Calculated properties

We ran a fit to the RPA's screening (on r2SCAN's bands) on PbZrO3 (Amm2, #38) and found that its screening wavenumber is 1.36 Å⁻¹.

We ran a fit to the RPA's screening (on r2SCAN's bands) on Y2OS2 (P21/c, #14) and found that its screening wavenumber is 1.34 Å⁻¹.